Formula	System	Method	Remark	Result
elementary step SiIN(C(CH3)(NCH(CH3)2))(CH(CH3)2)(ads) → iPr-amd(ads) + SiI(ads) on NiSi(010) with Ni/Si termination, indexed with axes b < a < c	iPr-amd: N,N'-diisopropylacetamidinate	optB88-vdW//rev-vdW-DF2	the same calculation in rev-vdW-DF2 missed its lab check; the surface itself rearranges; only an estimate, as no saddle converged	activation barrier from the adsorbed reactant 0.24 eV
the reaction CH2CHCH* → CHCHCH* + H* on Rh(100)	-	RPBE//rev-vdW-DF2	-	activation barrier from the adsorbed reactant 0.30 eV
Al(CH3)* → Al* + CH3* (NiAl(100), Al-terminated)	-	r2SCAN+rVV10//rev-vdW-DF2	the same calculation in rev-vdW-DF2 missed its lab check; only an estimate, as no saddle converged	activation barrier from the adsorbed reactant 0.82 eV
SiH4* → SiH3* + H* step on Si-terminated Mo3Si(110) at a CO precoverage of 3.0 nm⁻²	simulation cell of 1.35 nm² in the surface plane	optB88-vdW//rev-vdW-DF2	the same calculation in rev-vdW-DF2 missed its lab check on clean surfaces' barriers; the top lies below the separated reactants or products	activation barrier from the adsorbed reactant 0.20 eV; reverse activation barrier from the separately adsorbed products -0.03 eV; energy of the transition state relative to the gas-phase reactant -1.04 eV; energy of the transition state less that on the clean surface, both relative to the gas 0.00 eV
(CH3)3CNH2* dissociation to CH3C(CH2)(CH3)NH2* + H* on C6H6/Mo(110) with 1.7 C6H6 species/nm²	simulation cell of 1.75 nm² in the surface plane	r2SCAN+rVV10//rev-vdW-DF2	the same calculation in rev-vdW-DF2 missed its lab check on clean surfaces' barriers	activation barrier from the adsorbed reactant 0.57 eV
the reaction SiF2* → SiF* + F* on Mo/Si-terminated tetragonal MoSi2(110)	-	optB88-vdW//rev-vdW-DF2	the same calculation in rev-vdW-DF2 missed its lab check	activation barrier from the adsorbed reactant 0.91 eV; energy of the transition state relative to the gas-phase reactant -1.17 eV
reaction Hf(CH3O)(MeCp)2(CH3)(NH2)* → Hf(CH3O)(MeCp)2(CH3)* + NH2* on Hf/N-terminated HfN(100)	-	RPBE//rev-vdW-DF2	-	activation barrier from the adsorbed reactant 0.81 eV
reaction Ti(CH3)2Cp2* → Ti(CH2)(CH3)Cp2* + H* on Si-terminated C54-TiSi2(111) precovered with 8.8 Si per nm²	simulation cell of 1.82 nm² in the surface plane	r2SCAN+rVV10//rev-vdW-DF2	the same calculation in rev-vdW-DF2 missed its lab check on clean surfaces' barriers; a pose with a barely broken bond is lower; an adsorbed state may be short-lived; the search may have missed a lower arrangement of the layer; only an estimate, as no saddle converged	activation barrier from the adsorbed reactant 0.44 eV
reaction Ir(C2H4)2(Cp)* → Ir(C2H4)2* + (Cp)* on Ir(100)	-	rev-vdW-DF2	this method missed its lab check; DFT didn't follow the whole path	activation barrier from the adsorbed reactant 0.20 eV; energy of the transition state relative to the gas-phase reactant -1.40 eV
the reaction CCCHCC* → CCHCC* + C* on Al/Cu-terminated θ-CuAl2(101)	-	rev-vdW-DF2	this method missed its lab check; the saddle has no imaginary mode on a rigid slab; the barrier may be too low, as DFT didn't follow the whole path	activation barrier from the adsorbed reactant 1.74 eV
decomposition of *SiCl2N(CH3)2 to *N(CH3)2 and *SiCl2 over ScSi(010) terminated by both Sc and Si (lattice constants c < a < b)	-	r2SCAN+rVV10//rev-vdW-DF2	the same calculation in rev-vdW-DF2 missed its lab check; further bonds break past the saddle	activation barrier from the adsorbed reactant 0.98 eV
reaction Co(CH3C(O)CHC(CH2)O)(acac)* → Co(acac)* + CH3C(O)CHC(CH2)O* on Si-terminated CoSi2(111)	acac: acetylacetonate	RPBE//rev-vdW-DF2	the saddle has no imaginary mode on a rigid slab; the barrier may be too low, as DFT didn't follow the whole path; the top lies below the separated reactants or products	activation barrier from the adsorbed reactant -0.11 eV
reaction Al(EtCp)(CH3)* → Al(EtCp)* + CH3* on Al-terminated Ni2Al3(10-11)	-	rev-vdW-DF2	this method missed its lab check; an adsorbate's ring lies on the surface, and has nearly left its metal; the barrier may be too low, as DFT didn't follow the whole path	activation barrier from the adsorbed reactant 0.38 eV
PO* → O* + P* on Pt(111)	-	rev-vdW-DF2	this method missed its lab check	activation barrier from the adsorbed reactant 2.15 eV
the reaction Al(C2H5)2(EtCp)* → Al(C2H5)(EtCp)* + C2H5* on Al/Ru-terminated RuAl(110)	-	rev-vdW-DF2	this method missed its lab check; an adsorbate's ring lies on the surface, and has nearly left its metal	activation barrier from the adsorbed reactant 0.10 eV
WOCl4(a) → WOCl3(a) + Cl(a) on Si-terminated t-WSi2(112) predosed to a coverage of 12.1 O atoms/nm²	simulation cell of 1.24 nm² in the surface plane	optB88-vdW//rev-vdW-DF2	the same calculation in rev-vdW-DF2 missed its lab check on clean surfaces' barriers; the surface itself rearranges; it may split as it lands; the barrier may be far too high, as the path may not begin at the reactant's lowest pose; the layer rearranges into a higher form than its reference, and a lower one may exist; may include a further rebuilding of the surface; a lower path, on which other bonds change too, may exist	activation barrier from the adsorbed reactant 1.72 eV